{"formula": "GaAlNBi", "sg": "Pmm2", "xc": "DFT-PBEsol", "density of states within about 0.2 eV of the Fermi level [states/eV per atom]": 0.338, "mean Fermi velocity [10⁵ m/s]": 7.388}
{"formula": "NiCuAl", "sg": "Cm", "case": "+2.4% uniaxial strain along [001]", "xc": "DFT-PBEsol", "density of states within about 0.2 eV of the Fermi level [states/eV per atom]": 0.503}
{"formula": "rhombohedral In2CTe", "sg": "R-3m", "case": "at 1.5 GPa", "xc": "DFT-PBE", "density of states within about 0.2 eV of the Fermi level [states/eV per atom]": 0.334, "mean Fermi velocity [10⁵ m/s]": 8.018}
{"formula": "orthorhombic ordered Sn0.1Ge0.9", "sg": "Imm2", "case": "+1.5% uniaxial strain along [100]", "xc": "DFT (LDA)", "density of states within about 0.2 eV of the Fermi level [states/eV per atom]": 0.030}
{"formula": "Cd2Si2P3I3", "sg": "Cm", "case": "at 1 GPa", "xc": "rev-vdW-DF2", "density of states within about 0.2 eV of the Fermi level [states/eV per atom]": 0.230}
{"formula": "rhombohedral Bi", "sg": "R-3m", "xc": "WC", "remark": "doubtful: the k-mesh, or the interpolation on it, may be too coarse", "density of states within about 0.2 eV of the Fermi level [states/eV per atom]": 0.063}
{"formula": "rhombohedral FeCo", "sg": "R-3m", "xc": "PW91", "density of states within about 0.2 eV of the Fermi level [states/eV per atom]": 1.228, "mean Fermi velocity [10⁵ m/s]": 2.754, "spin polarisation near the Fermi level [%]": -32.48, "largest spin moment on one atom [μB]": 2.409, "experiment": "FeCo (Pm-3m): ordered moment = 2.9 μB (for Fe)"}
{"formula": "SmZnSi", "sg": "P4/nmm", "case": "-3% uniaxial strain along [100]", "xc": "DFT-PBE", "density of states within about 0.2 eV of the Fermi level [states/eV per atom]": 2.447, "spin polarisation near the Fermi level [%]": 95.65, "largest spin moment on one atom [μB]": 5.489, "energy relative to the unstrained cell [meV/atom]": 5.436, "uniaxial stress, positive in tension [GPa]": -2.785}
{"formula": "tetragonal SnCuO2", "sg": "P4mm", "xc": "PBE+D3(BJ)", "density of states within about 0.2 eV of the Fermi level [states/eV per atom]": 0.387, "mean Fermi velocity [10⁵ m/s]": 3.529}
{"formula": "cubic MoPt", "sg": "Pm-3m", "xc": "DFT-r2SCAN", "density of states within about 0.2 eV of the Fermi level [states/eV per atom]": 1.569}
{"formula": "orthorhombic Ni2AuIn3", "sg": "Cmmm", "case": "-1% uniaxial strain along [010]", "xc": "DFT-PBE", "density of states within about 0.2 eV of the Fermi level [states/eV per atom]": 0.513, "energy relative to the unstrained cell [meV/atom]": 0.572, "uniaxial stress, positive in tension [GPa]": -0.957}
{"formula": "rhombohedral BiAlSe3", "sg": "R-3c", "case": "on the lattice of YAlSe3", "xc": "DFT (LDA)", "remark": "doubtful", "density of states within about 0.2 eV of the Fermi level [states/eV per atom]": 0.124}